Calculated properties

formula & case & theory & remark & log₁₀ A (pre-exponential factor A in s⁻¹, with zero-point correction, 900 °C) \\
\hline
hydrogenated amorphous silicon carbonitride (SiCN:H) with 39% H (modelled as Si36N22C28H54) & reaction Si-CH3 + HCl → Si-Cl + CH4 of one molecule with one Si-CH3 bond, at one 1.87 Å bond picked for a low transition state, with the attacked Si bonded to 1 N and 3 C, and the leaving C to 3 H and 1 Si at angles of 111°, 111° and 112° to the bond & transition-state theory on r2SCAN+rVV10 & not checked against measurements; the glass is a bond-switching model; the highest of 2 saddles; a higher saddle may lie on the way; no tunnelling or back reaction & 12.0 \\
Si$_{42}$C$_{10}$O$_{64}$ model of amorphous silicon oxycarbide containing 9 at.% carbon and no hydrogen & reaction Si-O + HCl → Si-Cl + H-O of one molecule with one Si-O bond, for a single site chosen for its low-energy product, bond length 1.68 Å, the Si under attack bound to 3 O and 1 C and the departing O to 2 Si at 125° to that bond & transition-state theory on r2SCAN+rVV10 & not checked against measurements; the glass is a bond-switching model; no tunnelling or back reaction & 11.7 \\